Calculated properties

At the PBEsol level, Si randomly substituted for Fe in tetragonal FeSi₂ (iron silicide) (No. 123) (starting from ferromagnetic order, with defects on 19% of iron positions, or 6.2 out of 100 sites in the crystal) (remark: a cell changed shape, which a film might not allow) shows a typical distance from Fe to the nearest Fe of 2.69 Å, a typical distance from Fe to the nearest Si of 2.28 Å and a typical distance from Si to the nearest Si of 2.36 Å.